DFT results

According to SevenNet-l3i5 (machine-learned potential), cubic Mo4Cr3WMn4In4 (P-43m, #215) has a softest optical mode frequency at q = 0 (negative if unstable) of -61.34 cm-1.